Simulation summary

compound	space group	case	functional	calculated largest gap near EF [eV]	calculated gap between the highest occupied and lowest unoccupied levels [eV]
ordered Ge0.25Si0.75	R3m, #160	-	PBEsol0	1.706	1.706
ordered Hf0.75Zr0.25O2	I-42m, #121	-	HSE06@PBE	6.449	6.449
InKTe2	I4/mcm, #140	Pb(In), 1 in every 8 substituted	DFT (LDA)	0.598	0.000
ZnSiO3	Cm	neutral Si vacancy (4-fold site), 30-atom cell	DFT-r2SCAN	2.778	0.000